First-principles data

Within HSE06, the Sn-Ca pair (Sn_{Ga}–Ca_{Ga}) in wurtzite GaN (charge +1, spin 1/2, about C1 symmetry, nucleus: Ga with 4 N at 1.92 to 1.96 Å, 1.96 Å from the atom with the most spin) (remark: the isotropic part lacks core polarization) is found to have a smallest-magnitude principal value of the ⁶⁹Ga hyperfine tensor of -93.5 MHz, a gallium-69 hyperfine parameter along the principal axis of second-strongest coupling of -96.4 MHz and a largest-magnitude principal value of the ⁶⁹Ga hyperfine tensor of -98.5 MHz.